r²SCAN and r²SCAN+rVV10 gives SrHgGeSe4 (space group Ama2) a highest polar LO phonon frequency of 306 cm⁻¹.
DFT (r2SCAN) gives Ga1 Mg1 Rh1 Ti1 (space group F4̄3m) a highest polar LO phonon frequency of 342 cm⁻¹.
DFT (r2SCAN) predicts that CsNaGeF6 (space group Pbcm) has a highest polar LO phonon frequency of 648 cm⁻¹.
r²SCAN+U and HSE06 predicts that Co1 Mg1 Mn1 O4 (space group P2/m) has a highest polar LO phonon frequency of 704 cm⁻¹.
r²SCAN+U and HSE06 predicts that Ca2 Mo1 O6 Ti1 (space group P1̄) has a highest polar LO phonon frequency of 744 cm⁻¹.
DFT (r2SCAN) predicts that Ag2 Ba1 F8 (space group I4̄) has a highest polar LO phonon frequency of 637 cm⁻¹.
r²SCAN and PBEsol+U gives Ag2 Fe1 S4 Sn1 (space group I4̄2m) a highest polar LO phonon frequency of 334 cm⁻¹.
r²SCAN and r²SCAN+rVV10 predicts that As1 Sb1 Sn1 Zn1 (space group R3m) has a highest polar LO phonon frequency of 240 cm⁻¹.
DFT (r2SCAN) gives Al1 In1 P2 (space group P4̄m2) a highest polar LO phonon frequency of 450 cm⁻¹.
DFT (r2SCAN) gives Ag1 F5 Sn1 (space group C2/c) (remark: has imaginary modes) a highest polar LO phonon frequency of 652 cm⁻¹.
r²SCAN+U and HSE06 predicts that As2 Ba1 Co2 O8 (space group R3̄) has a highest polar LO phonon frequency of 909 cm⁻¹.
r²SCAN+U and HSE06 predicts that As1 Ba1 Cr1 O6 (space group P312) has a highest polar LO phonon frequency of 748 cm⁻¹.
DFT (r2SCAN) gives Bi6 Ca4 O13 (space group Amm2) a highest polar LO phonon frequency of 715 cm⁻¹.
r²SCAN+U and HSE06 predicts that Fe1 O24 P6 Ti4 (space group P1̄) has a highest polar LO phonon frequency of 1291 cm⁻¹.
r²SCAN+U and HSE06 gives NiRh2O4 (space group I41/amd) a highest polar LO phonon frequency of 641 cm⁻¹.
r²SCAN+U and HSE06 gives orthorhombic GdMn₂O₅ a highest polar LO phonon frequency of 725 cm⁻¹.